[PBEsol] LaAlWO6 (P312), Ce substituting for La, 1 in 6: lattice parameter a = 5.057 angstrom, length of lattice vector c = 5.130 angstrom, avg. dopant–NN distance (6 neighbors) = 2.395 angstrom, per-atom volume change ΔV/V_0 = -0.410 %
[r2SCAN] BaAgF₅ (P1̄, no. 2), oxygen substituting for fluorine (site 2 of 5), substitution level 1/20: lattice parameter a = 4.362 angstrom, b-axis length = 6.810 angstrom, length of lattice vector c = 7.712 angstrom, average distance from the dopant site to its nearest neighbor = 1.886 angstrom, per-atom volume change ΔV/V_0 = 0.228 %
[r2SCAN] ordered TiTa₀.₅Nb₀.₅O₄ (Immm, no. 71): lattice parameter a = 6.059 angstrom, b-axis length = 6.596 angstrom, length of lattice vector c = 6.717 angstrom, mass density = 6.155 g/cm3, mean nearest-neighbor separation = 1.991 angstrom, separation of the closest pair of atoms = 1.981 angstrom
[r²SCAN+D3(BJ)] V₃Te₂ (I4/mmm, no. 139): lattice parameter a = 3.271 angstrom, length of lattice vector c = 17.68 angstrom, mass density = 7.164 g/cm3, mean nearest-neighbor separation = 2.661 angstrom, mean spacing of neighbouring layers = 8.840 angstrom
[r2SCAN] BaAg₄As₂ (P4₂/mnm, no. 136), silicon substituting for arsenic, substitution level 1/8: lattice parameter a = 8.315 angstrom, length of lattice vector c = 4.337 angstrom, avg. dopant–NN distance (6 neighbors) = 2.636 angstrom, per-atom volume change ΔV/V_0 = -0.568 %
[HSE06] ordered Ba₀.₈Ca₀.₂F₂ (I4/m, no. 87): lattice parameter a = 9.578 angstrom, length of lattice vector c = 6.074 angstrom, mass density = 4.645 g/cm3, mean nearest-neighbor separation = 2.540 angstrom, separation of the closest pair of atoms = 2.465 angstrom
[r2SCAN] In₃Ga₄P₇ (R3m, no. 160), silicon substituting for phosphorus (site 4 of 7), 14.3% Si-doped: lattice parameter a = 4.000 angstrom, length of lattice vector c = 69.32 angstrom, avg. dopant–NN distance (4 neighbors) = 2.450 angstrom, per-atom volume change ΔV/V_0 = 1.229 %
[r2SCAN] Zr2PtSi2 (Immm): lattice parameter a = 3.797 angstrom, b-axis length = 5.390 angstrom, length of lattice vector c = 8.268 angstrom, mass density = 8.512 g/cm3, mean nearest-neighbor separation = 2.551 angstrom, separation of the closest pair of atoms = 2.360 angstrom
[HSE06] Sr2Sc2O5 (C2/m): lattice parameter a = 11.53 angstrom, b-axis length = 4.126 angstrom, length of lattice vector c = 6.097 angstrom, mass density = 4.299 g/cm3, mean nearest-neighbor separation = 2.109 angstrom, ∠(a, c) of the conventional cell = 113.2 degrees
[r2SCAN] CdHgS2 (R3m): lattice parameter a = 4.184 angstrom, length of lattice vector c = 20.43 angstrom, mass density = 6.066 g/cm3, mean nearest-neighbor separation = 2.555 angstrom, separation of the closest pair of atoms = 2.550 angstrom
[r2SCAN] CaY₂Cu (P4/mmm, no. 123): lattice parameter a = 3.533 angstrom, length of lattice vector c = 9.353 angstrom, mass density = 4.003 g/cm3, mean nearest-neighbor separation = 3.122 angstrom, separation of the closest pair of atoms = 2.985 angstrom
[r2SCAN] Sr₂Pt₃GaSi₄ (C222, no. 21): lattice parameter a = 6.032 angstrom, b-axis length = 6.052 angstrom, length of lattice vector c = 10.14 angstrom
[r2SCAN] aluminum (I4/mmm, no. 139), substitutional lead dopant, substitution level 1/36: lattice parameter a = 2.842 angstrom, length of lattice vector c = 4.059 angstrom, avg. dopant–NN distance (12 neighbors) = 2.966 angstrom, per-atom volume change ΔV/V_0 = 2.969 %
[r2SCAN] VCrIrSi (F-43m), In substituting for Si, 12.5% In: lattice parameter a = 5.890 angstrom, avg. dopant–NN distance (8 neighbors) = 2.640 angstrom, per-atom volume change ΔV/V_0 = 2.283 %
[r2SCAN] Mg₂BiN (R3̄m, no. 166): lattice parameter a = 3.305 angstrom, length of lattice vector c = 22.22 angstrom
[r2SCAN] ordered Hg₀.₅Zn₀.₅S (Pmc2₁, no. 26), aluminum substituting for zinc, substitution level 1/8: lattice parameter a = 3.942 angstrom, b-axis length = 6.997 angstrom, length of lattice vector c = 6.618 angstrom, avg. dopant–NN distance (4 neighbors) = 2.284 angstrom, per-atom volume change ΔV/V_0 = 1.194 %
[PBEsol] Ru₄Ir₅Co₃ (P3m1, no. 156), copper substituting for ruthenium (site 1 of 4), 8.33% Cu-doped: lattice parameter a = 2.673 angstrom, length of lattice vector c = 25.17 angstrom, avg. dopant–NN distance (12 neighbors) = 2.628 angstrom, per-atom volume change ΔV/V_0 = -0.258 %
[r2SCAN] LaIr₄Zn₈ (C2/m, no. 12), mercury substituting for zinc (next to 4 Ir and 6 Zn), substitution level 1/16: lattice parameter a = 10.27 angstrom, b-axis length = 8.747 angstrom, length of lattice vector c = 5.600 angstrom, avg. dopant–NN distance (10 neighbors) = 2.828 angstrom, per-atom volume change ΔV/V_0 = 2.001 %
[r2SCAN] Cu₂InO₄ (I4₁/a, no. 88): lattice parameter a = 5.496 angstrom, length of lattice vector c = 9.533 angstrom
[r2SCAN] BaMgB₂O₅ (C2, no. 5), lanthanum substituting for barium, substitution level 1/6: lattice parameter a = 6.351 angstrom, b-axis length = 9.171 angstrom, length of lattice vector c = 4.067 angstrom, avg. dopant–NN distance (10 neighbors) = 2.723 angstrom, per-atom volume change ΔV/V_0 = -0.491 %
[r2SCAN] SnGe₂Si₄ (C2, no. 5): lattice parameter a = 5.654 angstrom, b-axis length = 39.84 angstrom, length of lattice vector c = 3.996 angstrom
[PBEsol] Sr₂CdO₃ (Imm2, no. 44), zinc substituting for cadmium, substitution level 1/5: lattice parameter a = 3.590 angstrom, b-axis length = 14.62 angstrom, length of lattice vector c = 3.600 angstrom, avg. dopant–NN distance (6 neighbors) = 2.431 angstrom, per-atom volume change ΔV/V_0 = 1.488 %
[r2SCAN] Sc5Pt4Sn (P4/mmm), Ti substituting for Sc (site 3 of 3), 1 in 20: lattice parameter a = 3.273 angstrom, length of lattice vector c = 17.43 angstrom, avg. dopant–NN distance (13 neighbors) = 3.053 angstrom, per-atom volume change ΔV/V_0 = -0.684 %
[HSE06] TiMnO4 (P21/c), P substituting for O (next to 1 Mn and 2 Ti), 1 in 24: lattice parameter a = 5.637 angstrom, b-axis length = 4.715 angstrom, length of lattice vector c = 5.442 angstrom, avg. dopant–NN distance (3 neighbors) = 1.593 angstrom, per-atom volume change ΔV/V_0 = 12.21 %
[PBEsol] β-tin monotelluride, bismuth substituting for tellurium, substitution level 1/16: lattice parameter a = 6.277 angstrom, avg. dopant–NN distance (6 neighbors) = 3.107 angstrom, per-atom volume change ΔV/V_0 = -0.723 %
[r2SCAN] ScAgP₂Se₆, tellurium substituting for selenium in a sheet, substitution level 1/18: lattice parameter a = 6.545 angstrom, thickness t measured between outermost atomic centres = 3.776 angstrom, average distance from the dopant site to its nearest neighbor = 2.433 angstrom, relative change in area per atom = 0.962 %
[r²SCAN+rVV10] Pt2S3 (R-3m), Co substituting for Pt (3-fold site), 1 in 12: lattice parameter a = 3.554 angstrom, length of lattice vector c = 48.95 angstrom, avg. dopant–NN distance (3 neighbors) = 2.112 angstrom, per-atom volume change ΔV/V_0 = -0.733 %
[PBEsol] LiCaAs (P4/nmm, no. 129): lattice parameter a = 4.204 angstrom, length of lattice vector c = 6.865 angstrom
[r2SCAN] ordered Cd₀.₅Hg₀.₅Se₀.₅Te₀.₅ (P3m1, no. 156), phosphorus substituting for selenium (site 1 of 3), substitution level 1/9: lattice parameter a = 4.478 angstrom, length of lattice vector c = 21.99 angstrom, avg. dopant–NN distance (4 neighbors) = 2.486 angstrom, per-atom volume change ΔV/V_0 = -1.254 %
[r2SCAN] V₃Mo₂ (R3̄m, no. 166): lattice parameter a = 4.245 angstrom, length of lattice vector c = 13.57 angstrom, mass density = 8.110 g/cm3, mean nearest-neighbor separation = 2.597 angstrom, separation of the closest pair of atoms = 2.591 angstrom
[r²SCAN+D3(BJ)] Zr2PtS6 (P-3m1): lattice parameter a = 3.622 angstrom, length of lattice vector c = 16.85 angstrom
[r2SCAN] Pt₂CuAl (P4/mmm, no. 123), silicon substituting for aluminum, substitution level 1/8: lattice parameter a = 3.962 angstrom, length of lattice vector c = 3.496 angstrom, avg. dopant–NN distance (12 neighbors) = 2.682 angstrom, per-atom volume change ΔV/V_0 = -0.205 %